amorphous gallium zinc oxide with an atomic Ga:Zn ratio of 1:1, Zn atom (bonded to 4 O; 3.75 Å from the defect) at an O vacancy holding one H (charge +1; as H on metal; the missing O was bonded to 2 Ga and 2 Zn; nearest metals Ga at 1.8 Å, Zn at 2.0 Å, Ga at 2.5 Å, Zn at 2.7 Å and Zn at 2.9 Å); LAK on r²SCAN geometries (remark: such values missed their lab check; a learned potential made the glass); ⁶⁷Zn quadrupolar coupling constant C_Q -21.1 MHz
transition state in the aqueous oxidation of the Ge-Ge bond of GeH2(GeH3)-GeH3 (a cluster model of germanium) by H2O2 with NH3, 3 further explicit waters, etchant at 1 mol/L, its parts already together, one-step oxidation; at this point: 2 Ge-O bonds form, Ge-Ge breaks and O-O breaks; B3LYP-D4/C-PCM; Ge–Ge_LG distance (LG: leaving group) 2.584 Å; modulus of the imaginary frequency ω<sub>i</sub> 525 cm^-1; incipient Ge–O bond length 2.353 Å; angle between the forming bond and the leaving-group bond 51 deg